Computed values

Compound, Functional, Result
"B for Si in plane 2 (site 2, with 4 Si as neighbours) at a contact of amorphous Ti0.50Si0.50 on Si, sample 10", "r²SCAN (VASP, relaxed)", E_seg relative to the bulk -0.382 eV; change in n-type Schottky barrier height 0.350 eV; change in volume relative to the undoped structure -11.5 Å3
"sample 4 of the junction between Si₀.₅Ge₀.₅ and amorphous Ti₀.₆₂(Si,Ge)0.38 with Ga in place of Ge (atomic layer 1, site 4, first coordination shell: 5 Ti, 1 Ge, 1 Si)", "PET-MAD (a learned potential, unrelaxed)", E_seg relative to the bulk 0.145 eV